Simulation summary

We ran MACE-MPA-0 (machine-learned potential) on a neutral In vacancy (site 2 of 5) in In5PAs4 in Cm (30-atom cell, from the pure elements) and found that its defect formation energy is 2.36 eV. We ran r2SCAN meta-GGA on a neutral La vacancy defect (VLa) in La2BiO2 in I4/mmm, tetragonal (25-atom simulation cell, with respect to the elemental phases) and found that its defect formation energy is 7.33 eV. We ran MS2 on neutral interstitial H (H_i) in Hf2CS in R-3m, rhombohedral (28-atom simulation cell, with respect to the elemental phases) (remark: doubtful: it includes the strain energy of another functional's geometry) and found that its defect formation energy is 0.82 eV. When a neutral Cd vacancy defect (VCd) (site 3 of 5) in Cd5HgS6 in Pm, monoclinic (24-atom simulation cell, with respect to the elemental phases) is calculated with MACE-MPA-0 (machine-learned potential), the defect formation energy is 3.08 eV. When a neutral N vacancy defect (VN) (next to 2 Al and 2 Ga) in ordered Ga0.25Al0.75N in C222, orthorhombic (-2.4% biaxial strain in the (110) plane (cubic {100}), 32-atom supercell, referenced to the pure elements) is calculated with DFT (PBEsol), the defect formation energy is 4.39 eV. When a neutral F vacancy defect (VF) (site 4 of 4) in ordered Mg0.75Cd0.25F2 in P2/m, monoclinic (24-atom simulation cell, with respect to the elemental phases) is calculated with PBE+D3(BJ), the defect formation energy is 6.42 eV. When neutral antisite Mg on the Ag sublattice (MgAg) in Mg2AgZn in Fm-3m, cubic (32-atom simulation cell, with respect to the elemental phases) is calculated with DFT (PBE) (remark: doubtful), the defect formation energy is 0.73 eV. We ran DFT (PBEsol) on a neutral Cu vacancy defect (VCu) (site 2 of 4) in InCu7O4 in C2/m, monoclinic (24-atom simulation cell, with respect to the elemental phases) and found that its defect formation energy is 0.39 eV. We ran MACE-MPA-0+D3(BJ) (machine-learned potential) on the neutral O self-interstitial (O_i) in brucite-type H2CdO2 ((0001) biaxial strain ε = -1.6% (indexed on the ordered crystal's axes), 45 atoms per cell, elemental reference states) and found that its defect formation energy is 0.72 eV. When a neutral W-on-Te antisite in 2H-WTe2 in P63/mmc (under +2.4% of biaxial strain in the (0001) plane, 24-atom cell, W-rich) is calculated with rev-vdW-DF2, the defect formation energy is 4.40 eV. When a neutral B vacancy defect (VB) in AlB2-type MnB2 in P6/mmm, hexagonal (supercell size: 24 atoms, chemical potential limit: Mn-rich) is calculated with DFT (PBEsol), the defect formation energy is 0.12 eV. When a neutral O interstitial in K2TaNbO6 in Amm2 (30-atom cell, from the pure elements) is calculated with LAK (remark: doubtful: it includes the strain energy of another functional's geometry), the defect formation energy is 1.85 eV. When neutral antisite Cd on the Sn sublattice (CdSn) in stannite-type Cu2CdSnSe4 (32-atom simulation cell, with respect to the elemental phases) is calculated with r2SCAN meta-GGA (remark: doubtful: it includes the strain energy of another functional's geometry), the defect formation energy is 0.26 eV. When a neutral N vacancy defect (VN) (next to 4 Ge) in ordered Ge2.5Si0.5N4 in R-3m, rhombohedral (28-atom simulation cell, with respect to the elemental phases) is calculated with DFT-LDA, the defect formation energy is 3.39 eV. We ran SevenNet-0 (machine-learned potential) on a neutral F vacancy defect (VF) (site 3 of 4) in Na5AgF6 in P2/m, monoclinic (24-atom simulation cell, with respect to the elemental phases) and found that its defect formation energy is 4.45 eV. When a neutral W vacancy defect (VW) (next to 6 Te) in W2Mo2Se3Te5 in P3m1, trigonal (36-atom simulation cell, with respect to the elemental phases) is calculated with DFT (PBE) (remark: doubtful: it includes the strain energy of another functional's geometry), the defect formation energy is 2.56 eV.